Computed values

With HSE, we obtain for a neutral C vacancy (next to 6 Ti) in TaTi3C4 [Pm-3m, No. 221] (32-atom cell) a density of electronic states g(E) within roughly 0.4 eV on either side of the Fermi level of 0.209 states/eV per atom.
With LDA, we obtain for HfAuAl [P-6m2] (remark: doubtful) a density of electronic states g(E) within roughly 0.4 eV on either side of the Fermi level of 0.511 states/eV per atom.